Simulation summary

ferroelectric orthorhombic hafnium oxide, substitutional indium on the hafnium site (In(Hf)), charge 0, spin 1/2, about C1 symmetry, nucleus: Hf with 7 O at 2.05 to 2.20 Å, 2.14 Å from the atom with the most spin by hybrid DFT (HSE06) (remark: a lower, rearranged state exists; the electron may be partly the host's own; the isotropic part lacks core polarization) => principal ¹⁷⁷Hf hyperfine value (smallest in size) -10.2 MHz, principal ¹⁷⁷Hf hyperfine value (middle in size) -10.2 MHz, principal ¹⁷⁷Hf hyperfine value (largest in size) -11.1 MHz
HfSiO4 (I41/amd), B on Si's site next to Si on Hf's site, charge 0, spin 1/2, about C1 symmetry, nucleus: Hf with 8 O at 2.00 to 2.49 Å, 2.49 Å from the atom with the most spin by hybrid DFT (HSE06) (remark: a lower, rearranged state exists; the isotropic part lacks core polarization) => principal ¹⁷⁷Hf hyperfine value (smallest in size) -11.6 MHz, principal ¹⁷⁷Hf hyperfine value (middle in size) -12.2 MHz, principal ¹⁷⁷Hf hyperfine value (largest in size) -13.6 MHz